Simulation summary

Calculations on an In atom (neighbours O at 2.09, 2.12, 2.18, 2.19 and 2.31 Å; H at 2.06 Å; nearest metal Zn at 3.12 Å; 2.06 Å from the defect) at an O vacancy holding one H (charge 0; as H on metal; the missing O was bonded to 1 In and 2 Zn; nearest metals Zn at 1.9 Å, In at 2.2 Å, Zn at 2.2 Å, In at 2.8 Å and Zn at 3.1 Å) in amorphous oxide with a metal composition of In:Ga:Zn = 2:1:3 with HSE06 on r2SCAN geometries (remark: not checked against measurements; a learned potential made the glass; it may ionize in a larger cell; this method's Ga and In couplings were 30 to 70% too small in two measured radicals; the isotropic part lacks core polarization; this form is never the stable one in HSE06) yield an isotropic part of the ¹¹⁵In hyperfine tensor of 81.4 MHz, a ¹¹⁵In hyperfine coupling tensor principal component (smallest in magnitude) of 74.2 MHz, an intermediate-magnitude principal value of the ¹¹⁵In hyperfine tensor of 74.8 MHz and a principal value of A(¹¹⁵In) with the largest magnitude of 95.1 MHz.
Calculations on the Zr–Y complex (Zr_Al–Y_Al) in w-AlN (charge -1, spin 1, about Cs symmetry, nucleus: Al with 4 N at 1.80 to 1.92 Å, 3.23 Å from the atom with the most spin, mean of 2 alike) with r2SCAN on HSE06 geometries (remark: sensitive to the k-mesh) yield an aluminum-27 nuclear quadrupole coupling eQV_zz/h of -4.60 MHz and a spin density integrated over the atom's Voronoi cell of 0.011 electrons.
With r²SCAN, we obtain for a complex of one oxygen vacancy and 2 hydrogen atoms near the interface of HfSiO4 on Si(001) (0.4 Å into amorphous HfSiO4 from interface 1, the upper Si(001) face against HfSiO4) (remark: one site in one model; the passivant doesn't stay bonded at the defect; not checked against measurements) a ΔE_rxn for passivation (ref. molecular H2, E_F at Si midgap, neg. = exothermic) of 0.08 eV.
With r²SCAN, we obtain for an O atom (bonded to 1 In and 2 Ga; 3.46 Å from the defect) at an O vacancy (charge +2; the missing O was bonded to 1 In and 2 Ga; nearest metals In at 2.0 Å, Ga at 2.3 Å, Ga at 2.5 Å, Ga at 3.5 Å and Ga at 3.7 Å) in amorphous oxide with a metal composition of In:Ga:Zn = 2:3:1 (remark: not checked against measurements; a learned potential made the glass; includes a lasting rearrangement of the glass; without the cell's charged background, about 0.2 eV higher per unit of positive charge; with the core hole its sign may differ) an initial-state ΔBE(O 1s) vs. the O mean in the defect-free film of -0.83 eV and an initial-state O 1s core-level binding energy shift relative to the same atom in the defect-free structure of -0.04 eV.
Calculations on Y on Hf's site next to interstitial Cu in monoclinic HfO2 (P21/c) (charge +1, spin 1/2, about C1 symmetry, nucleus: Cu with 4 O at 1.90 to 1.92 Å and 2 Hf at 2.55 Å, part of the defect and with the most spin) with r2SCAN on HSE06 geometries (remark: transition-metal guests' couplings missed their lab check; the orbital term is left out, and may be large) yield a dipolar ⁶³Cu hyperfine coupling A_dip (A∥ = A_iso + 2A_dip) of -224 MHz.
With binary-encounter-Bethe (BEB) theory on G0W0 levels//ωB97X-D3(BJ), we obtain for gaseous MePO3H2 (name: methylphosphonic acid) (remark: this method missed its lab check) a total electron ionization (EI) cross-section maximum of 11.1 Å².
Calculations on an O atom (in C9H21O3Ti; bonded to C and Ti, and to Zr of the surface; one of 2 alike) of reacted Ti(OiPr)4 (split into C9H21O3Ti (on O and Zr) and C3H7O (on Zr)) on clean monoclinic ZrO2(-111) slab (coverage 0.56 × 10¹⁴ cm⁻²) with r2SCAN+rVV10 (remark: other products may be lower) yield an oxygen–carbon bond length of 1.45 Å, an oxygen–titanium bond length of 1.88 Å, an adsorbate–substrate bond distance d(O–Zr) of 2.28 Å and a vertical position with respect to the top non-H surface atom prior to adsorption of 1.1 Å.
Calculations on the F–Be complex (F_C–Be_Si) in 4H-SiC (4H polytype, charge 0, spin 1/2, on the hexagonal site of Si and the quasi-cubic site of C, about C1 symmetry, nucleus: Si with 3 C at 1.85 to 1.86 Å, with the most spin) with HSE (remark: this charge is never the stable one; the isotropic part lacks core polarization) yield an A_iso(²⁹Si) of -307 MHz and an axial component b of the ²⁹Si hyperfine tensor (A∥ = a + 2b) of -61.8 MHz.
With binary-encounter-Bethe (BEB) theory on G0W0 levels//ωB97X-D3(BJ), we obtain for gaseous Mo(CO)(PH3) (name: carbonyl(phosphine)molybdenum) (remark: not checked against measurements; a ground state's spin is unsure) a total electron-impact ionization cross section at 50 eV of 16.9 Å², a total electron-impact ionization cross section at 70 eV of 17.1 Å², a total electron-impact ionization cross section at 100 eV of 16.3 Å², a total electron-impact ionization cross section at 200 eV of 12.6 Å², a total electron-impact ionization cross section at 500 eV of 7.24 Å² and a total electron-impact ionization cross section at 1000 eV of 4.36 Å².
With RPBE//rev-vdW-DF2, we obtain for atomic H adsorbed on Al/Ni-terminated NiAl(110) precovered with 11.0 H per nm² (1.64 nm² surface supercell) (remark: the same calculation in rev-vdW-DF2 missed its lab check on clean surfaces; the clean surface's cell may differ in width) an adsorption energy difference from the bare surface (positive if weaker) of 0.28 eV.
With r2SCAN on HSE06 geometries, we obtain for the C–Al complex (C_O–Al_Hf) in ordered Hf0.5Zr0.5O2 (Pc, No. 7) (polar orthorhombic phase, Hf and Zr in alternate (001) planes, charge 0, spin 1/2, on the O site with 2 Hf and 1 Zr at a mean 2.11 Å, about C1 symmetry, nucleus: Zr with 7 O at 2.09 to 2.26 Å, 3.15 Å from the atom with the most spin) (remark: the isotropic part lacks core polarization; in a test radical the isotropic part was over 25% off the all-electron value) a ⁹¹Zr anisotropic hyperfine coupling constant b (A∥ = a + 2b) of -1.42 MHz.
With RPBE + defect scattering theory, we obtain for N at a vacancy of Cu near Cu on Al's site in CuAl (C2/m, No. 12) (in place of one Al atom on the 2d site, with β = 125°) (remark: not checked against measurements; probably only metastable against splitting into two defects) an isotropic average of the dilute-limit defect resistivity per at.% of 24.4 μΩ cm per at.%.
With ωB97M-V/SMD//B3LYP-D4, we obtain for the aqueous cleavage of the Si-O bond of Si-OH at a corner of the cube Si8O12, whose other corners bear H (a cluster model of SiO2) by water (3 additional explicit water molecules, pure water, associative mechanism) (remark: this method missed its lab check) an electronic energy ΔE of the prereaction complex referenced to the free reactants of -37.8 kJ/mol, an electronic energy of the first saddle point (Si–O bond formation) measured from the separated reactants of 2.6 kJ/mol, an electronic energy change from the separated reactants to the first intermediate (adduct) of -1.2 kJ/mol, an electronic energy of the transition state involving 2 hydrogen transfers (TS2) referenced to the infinitely separated reactants of 34.5 kJ/mol, an electronic energy of the second intermediate (adduct) relative to the isolated reactants of 35.6 kJ/mol and an electronic energy of TS3 (2 H transfers) relative to the separated reactants of 33.5 kJ/mol.
Calculations on Ir_i migration in Ta4N3 (I4/mmm, No. 139) (ordered-vacancy NaCl-type structure) with r²SCAN (remark: not checked against measurements; the ideal crystal is unstable in this method) yield an activation energy for migration within the (001) plane of 3.09 eV, an upper bound on the 3D migration barrier of 4.75 eV and a dissolution energy of Ir at the rate-limiting saddle point (reference: bulk iridium) of 8.37 eV.
Calculations on Ta migration by the vacancy mechanism in TiSi2 (Cmcm) (on Ti's site, paired with a vacancy of Ti, axes a < c < b) with optB86b-vdW on r2SCAN geometries (remark: the same calculation in r2SCAN missed its lab check; an upper bound) yield an E_a for diffusion at constant c_v of 5.16 eV.
Calculations on a substitutional Si impurity at the Sn site in rutile SnO2 (spin state with total moment 1 μB for defect charge +1 and 0 μB for defect charge 0) with r²SCAN (remark: one charge would lose its carrier to a band; from an extrapolated curve; such barriers missed their lab check, and real ones can be far lower) yield a Marcus barrier for conduction-band electron capture by the +1 charge state of 1.64 eV, a classical hole trapping barrier from configuration-coordinate potential energy curves, defect charge 0 before capture of 0.14 eV and a Marcus barrier height for hole trapping at the defect with charge 0 of 0.14 eV.